Calculated properties

the isolated Ta adatom on Au(111) at an A step (square microfacet) was studied in RPBE (remark: the same calculation in r2SCAN+rVV10 missed its lab check on barriers; the adatom is metastable, as it's lower once it enters or rearranges the surface; it may sink or react before it hops), where its diffusion barrier for hops on the terrace above the step equals 0.000 eV. the isolated Nb adatom on Ni(111) at an A step (square microfacet) was studied in r2SCAN+rVV10 (remark: this method missed its lab check on barriers; the adatom is metastable, as it's lower once it enters or rearranges the surface), where its diffusion barrier for hops on the terrace above the step equals 0.050 eV, its energy barrier for hops parallel to the step, at its lower edge equals 0.322 eV, its barrier for adatom descent by rolling over the step edge, from the upper-edge site equals 0.888 eV, its ESB for a descending hop (descent transition state relative to terrace transition state) equals 1.046 eV, its step-descent barrier by exchange, from the upper step edge equals 0.025 eV and its Ehrlich–Schwoebel barrier for exchange (step-descent saddle energy minus terrace saddle energy) equals 0.183 eV. the isolated Al adatom on Os(0001) at an A step (square microfacet) was studied in r2SCAN+rVV10 (remark: this method missed its lab check on barriers), where its diffusion barrier for hops on the terrace above the step equals 0.217 eV, its energy barrier for hops parallel to the step, at its lower edge equals 0.852 eV, its barrier for adatom descent by rolling over the step edge, from the upper-edge site equals 0.151 eV and its ESB for a descending hop (descent transition state relative to terrace transition state) equals 0.060 eV. Within r2SCAN+rVV10, an isolated Ni atom adsorbed at the B-type ledge of Ir(111) (triangular microfacet geometry) (remark: this method missed its lab check on barriers; the search for paths was incomplete; a saddle lies slightly off the traced path) is found to have a diffusion barrier for hops on the terrace above the step of 0.259 eV, an energy barrier for hops parallel to the step, at its lower edge of 0.593 eV, a barrier for adatom descent by rolling over the step edge, from the upper-edge site of 0.485 eV, an ESB for a descending hop (descent transition state relative to terrace transition state) of 0.234 eV, a step-descent barrier by exchange, from the upper step edge of 0.926 eV and an Ehrlich–Schwoebel barrier for exchange (step-descent saddle energy minus terrace saddle energy) of 0.675 eV.